Task: estimate the r²SCAN+rVV10 result for La8Ge3PTe4 (space group R-3m, No. 166).
Answer: width of hyperbolic range 0.00 eV and mean interband ε2 from 800 to 2500 nm 6.5

Task: estimate the r2SCAN result for Mg8CuZn4 (space group I4/m).
Answer: width of hyperbolic range 0.00 eV and mean interband ε2 from 800 to 2500 nm 79

Task: estimate the r2SCAN result for Sc2Fe3Co (space group P63/mmc, No. 194).
Answer: width of hyperbolic range 0.00 eV and mean interband ε2 from 800 to 2500 nm 46

Q: What does r2SCAN give for PtGe2 (space group P21/c, No. 14)?
A: The width of hyperbolic range is 0.00 eV and the mean interband ε2 from 800 to 2500 nm is 39.

Q: What does r²SCAN+rVV10 give for InTe3 (space group Cmcm, No. 63)?
A: The width of hyperbolic range is 0.74 eV and the mean interband ε2 from 800 to 2500 nm is 27.

Task: estimate the r2SCAN result for BaCu5Ga2 (space group Immm, No. 71).
Answer: width of hyperbolic range 0.00 eV and mean interband ε2 from 800 to 2500 nm 45

Q: What does r2SCAN give for Ca2Pd2Au5In (space group P4/mbm, No. 127)?
A: The width of hyperbolic range is 0.00 eV and the mean interband ε2 from 800 to 2500 nm is 47.

Q: What does r2SCAN give for TiRh6Ga (space group P4/mmm, No. 123)?
A: The width of hyperbolic range is 0.00 eV and the mean interband ε2 from 800 to 2500 nm is 62.

Task: estimate the r2SCAN result for DyGa3 (space group R-3m).
Answer: width of hyperbolic range 0.00 eV and mean interband ε2 from 800 to 2500 nm 61

Q: What does r2SCAN give for Mg2NiGa2 (space group C2/m, No. 12)?
A: The width of hyperbolic range is 0.00 eV and the mean interband ε2 from 800 to 2500 nm is 34.

Q: What does r2SCAN give for CaLa3Zn2 (space group P4/mmm, No. 123)?
A: The width of hyperbolic range is 0.00 eV and the mean interband ε2 from 800 to 2500 nm is 45.

Task: estimate the r2SCAN result for Cu6Ga6Sn (space group Immm, No. 71).
Answer: width of hyperbolic range 0.00 eV and mean interband ε2 from 800 to 2500 nm 68

Task: estimate the r2SCAN result for YSc2S (space group R3m, No. 160).
Answer: width of hyperbolic range 0.00 eV and mean interband ε2 from 800 to 2500 nm 31

Q: What does r2SCAN give for RhPtZn6 (space group Fmmm, No. 69)?
A: The width of hyperbolic range is 0.00 eV and the mean interband ε2 from 800 to 2500 nm is 37.

Q: What does r2SCAN give for Mg2AlSi2 (space group P4/mbm, No. 127)?
A: The width of hyperbolic range is 0.05 eV and the mean interband ε2 from 800 to 2500 nm is 17.

Task: estimate the r²SCAN+rVV10 result for Ca2PtBi (space group P4/mmm, No. 123).
Answer: width of hyperbolic range 0.87 eV and mean interband ε2 from 800 to 2500 nm 14